Computed values

monoclinic Na3B3O8H4 (Cc, #9)
functional: DFT-r2SCAN
bulk over shear modulus: 2.22
longitudinal sound speed: 5.80 km/s
transverse sound speed: 3.08 km/s
mean sound speed: 3.44 km/s
Debye temperature: 486 K
minimum lattice thermal conductivity: 1.5 W/(m K)

cubic Ga12InY4 (Im-3m, #229)
functional: DFT-r2SCAN
remark: metallic, and in good metals electrons carry most of the heat
bulk over shear modulus: 3.17
longitudinal sound speed: 4.00 km/s
transverse sound speed: 1.88 km/s
mean sound speed: 2.12 km/s
Debye temperature: 234 K
minimum lattice thermal conductivity: 0.59 W/(m K)

Y2AgIn (P4/mmm)
functional: DFT-r2SCAN
remark: metallic, and in good metals electrons carry most of the heat
bulk over shear modulus: 2.10
longitudinal sound speed: 4.08 km/s
transverse sound speed: 2.20 km/s
mean sound speed: 2.46 km/s
Debye temperature: 250 K
minimum lattice thermal conductivity: 0.55 W/(m K)

SrIrAl2 (R-3m)
functional: DFT-r2SCAN
remark: metallic, and in good metals electrons carry most of the heat
bulk over shear modulus: 1.73
longitudinal sound speed: 4.69 km/s
transverse sound speed: 2.68 km/s
mean sound speed: 2.98 km/s
Debye temperature: 314 K
minimum lattice thermal conductivity: 0.70 W/(m K)

tetragonal Co2GdSi2 (I4/mmm, #139)
functional: DFT-r2SCAN
remark: metallic, and in good metals electrons carry most of the heat
bulk over shear modulus: 1.43
longitudinal sound speed: 6.23 km/s
transverse sound speed: 3.75 km/s
mean sound speed: 4.15 km/s
Debye temperature: 505 K
minimum lattice thermal conductivity: 1.3 W/(m K)

tetragonal CuTaSi2 (P4/nmm, #129)
functional: DFT-r2SCAN
remark: metallic, and in good metals electrons carry most of the heat
bulk over shear modulus: 1.62
longitudinal sound speed: 6.06 km/s
transverse sound speed: 3.52 km/s
mean sound speed: 3.91 km/s
Debye temperature: 485 K
minimum lattice thermal conductivity: 1.3 W/(m K)

trigonal In2Rh3Sc (P-3m1, #164)
functional: DFT-r2SCAN
remark: metallic, and in good metals electrons carry most of the heat
bulk over shear modulus: 2.53
longitudinal sound speed: 5.08 km/s
transverse sound speed: 2.58 km/s
mean sound speed: 2.90 km/s
Debye temperature: 340 K
minimum lattice thermal conductivity: 0.88 W/(m K)

monoclinic CoMgSc3 (P21/m, #11)
functional: DFT-r2SCAN
remark: metallic, and in good metals electrons carry most of the heat
bulk over shear modulus: 2.30
longitudinal sound speed: 5.03 km/s
transverse sound speed: 2.64 km/s
mean sound speed: 2.95 km/s
Debye temperature: 316 K
minimum lattice thermal conductivity: 0.74 W/(m K)

anti-Ruddlesden-Popper Ca4Sb2O
functional: r2SCAN+rVV10
bulk over shear modulus: 1.46
longitudinal sound speed: 5.18 km/s
transverse sound speed: 3.10 km/s
mean sound speed: 3.43 km/s
Debye temperature: 348 K
minimum lattice thermal conductivity: 0.74 W/(m K)

hexagonal Pd8CaBaB2 (P6/mmm, #191)
functional: DFT-r2SCAN
remark: metallic, and in good metals electrons carry most of the heat
bulk over shear modulus: 2.59
longitudinal sound speed: 4.62 km/s
transverse sound speed: 2.33 km/s
mean sound speed: 2.62 km/s
Debye temperature: 305 K
minimum lattice thermal conductivity: 0.79 W/(m K)

orthorhombic Ca3Te2Se (Immm, #71)
functional: r2SCAN+rVV10
bulk over shear modulus: 1.49
longitudinal sound speed: 4.49 km/s
transverse sound speed: 2.67 km/s
mean sound speed: 2.96 km/s
Debye temperature: 284 K
minimum lattice thermal conductivity: 0.57 W/(m K)

monoclinic V2O5 (P21/c, #14)
functional: r2SCAN+rVV10
bulk over shear modulus: 1.69
longitudinal sound speed: 3.60 km/s
transverse sound speed: 2.07 km/s
mean sound speed: 2.30 km/s
Debye temperature: 284 K
minimum lattice thermal conductivity: 0.74 W/(m K)

cubic Co4TaSc (F-43m, #216)
functional: DFT-r2SCAN
remark: metallic, and in good metals electrons carry most of the heat
bulk over shear modulus: 2.25
longitudinal sound speed: 5.49 km/s
transverse sound speed: 2.90 km/s
mean sound speed: 3.25 km/s
Debye temperature: 410 K
minimum lattice thermal conductivity: 1.1 W/(m K)

Zr2Fe2Si2C (C2/m)
functional: DFT-r2SCAN
remark: metallic, and in good metals electrons carry most of the heat
bulk over shear modulus: 1.67
longitudinal sound speed: 7.01 km/s
transverse sound speed: 4.05 km/s
mean sound speed: 4.49 km/s
Debye temperature: 555 K
minimum lattice thermal conductivity: 1.4 W/(m K)

LaMn2GeC (Cmcm)
functional: DFT-r2SCAN
remark: metallic, and in good metals electrons carry most of the heat
bulk over shear modulus: 1.40
longitudinal sound speed: 5.10 km/s
transverse sound speed: 3.09 km/s
mean sound speed: 3.41 km/s
Debye temperature: 396 K
minimum lattice thermal conductivity: 0.95 W/(m K)

triclinic K2Co(SeO4)2·2H2O (P-1, #2)
functional: r2SCAN+U
bulk over shear modulus: 1.94
longitudinal sound speed: 4.24 km/s
transverse sound speed: 2.34 km/s
mean sound speed: 2.61 km/s
Debye temperature: 334 K
minimum lattice thermal conductivity: 0.92 W/(m K)